Simulation summary

formula	case	method	remark	C 1s binding energy shift relative to C bonded to 3 H and Al in gas-phase trimethylaluminum [eV]
pristine (0001) facet of β-phase Si₃N₄	C atom (bonded to 3 H and Al, and to Si of the surface; one of 2 alike) of intact adsorbed AlMe3, adsorbate coverage of 0.67 per nm²	PBEsol ΔSCF on r²SCAN+rVV10 geometries	not checked against measurements; the surface is metastable, as it has a lower form; at best metastable, as a reacted form is lower	0.80